First-principles data

interstitial H near the GeO2/Ge(001) interface, 2.4 Å into the amorphous GeO2 from interface 1, bonded to 1 O at charge +1, bonded to 1 O at charge -1 by HSE06 (remark: one site in one model; one charge is only metastable; the H stays a proton, with its electrons on the stack's own atoms; its depth differs with its charge; this method missed its lab check) → thermodynamic charge-state transition energy (+1/0) from the top of the germanium valence band -0.05 eV, (+1/0) charge transition level below the CBM of Ge 0.71 eV, +1/0 CTL referenced to the VBM of amorphous GeO2 3.44 eV, trap depth below the conduction band of amorphous GeO2, +1/0 transition 1.75 eV